{"formula": "α-cristobalite SiO2(101) with 4.9 single silanols per nm²", "case": "band of the Si-O stretch of OH bonded to Hf and Si (mixed with the Hf-O stretch of O bonded to Hf and La; one mode per cell) at the reacting site after the step La-O-H* + HfCl4 → La-O-HfCl3* + HCl (earlier: LaCp3 binds at O-H and loses Cp as CpH, then H2O replaces the grafted group's Cp with OH, releasing CpH (twice)), 1.6 nm² cell", "xc": "r²SCAN+rVV10", "remark": "not checked against measurements; the product may have lower forms", "absolute IR intensity A per cell (E-field perpendicular to the surface) [km/mol]": 27}